DFT results

Q: What does harmonic transition-state theory on rev-vdW-DF2 give for the reaction MoOCl4* → MoOCl3* + Cl* on Mo(321) precovered with 7.2 Cl per nm² (1.11 nm² cell) (remark: this method missed its lab check on clean surfaces' barriers; an adsorbed state may be short-lived; it may split as it lands; the saddle has no imaginary mode on a rigid slab; the layer rearranges into a higher form than its reference, and a lower one may exist; may be too fast, as any rise to the separated fragments isn't counted)?
A: The log10 of the forward rate coefficient in s⁻¹ at 200 °C is 11.2, the log10 of the forward rate coefficient in s⁻¹ at 300 °C is 11.6 and the log10 of the forward rate coefficient in s⁻¹ at 400 °C is 11.9.

Q: What does PBEsol on HSE06 geometries give for Tc on Ga's site in monoclinic Ga2O3 (charge +1, spin 3/2, on the Ga site with 6 O at a mean 2.00 Å, about Cs symmetry, nucleus: Ga with 6 O at 1.91 to 2.13 Å, 3.14 Å from the atom with the most spin, mean of 2 alike)?
A: The e²qQ/h for ⁶⁹Ga is 11.1 MHz and the net spin within the atom's Voronoi cell is 0.008 electrons.

Task: estimate the r²SCAN ΔSCF on r²SCAN+rVV10 geometries result for a Cl atom (bonded to W, and to 2 Rh of the surface; one of 2 alike) of intact adsorbed WCl5 on bare Rh(111) slab (surface coverage 1.01 nm⁻²) (remark: not checked against measurements; includes a rearrangement of the slab; may be in another magnetic state; at best metastable, as a reacted form is lower).
Answer: BE(Cl 2p3/2) + Φ(adsorbate-free surface) − BE(Cl 2p3/2, Cl bonded to H in HCl gas) -3.76 eV, Cl 2p3/2 BE shift, initial-state part (adsorbate-free surface WF added, reference: Cl bonded to H in gas-phase HCl) 1.10 eV and Cl 2p3/2 BE shift due to final-state effects, referenced to Cl bound to H in HCl vapor (WF of the adsorbate-free surface added to the BE) -4.86 eV

Q: What does rev-vdW-DF2 give for the dissociation of adsorbed AlH(CH3)Cl into adsorbed Al(CH3)Cl and H on the Al/Ru-terminated RuAl(110) surface (remark: this method missed its lab check)?
A: The intrinsic activation energy of the surface step, from the adsorbed reactant is 0.04 eV and the energy of the activated complex relative to the reactant in the gas phase is -2.88 eV.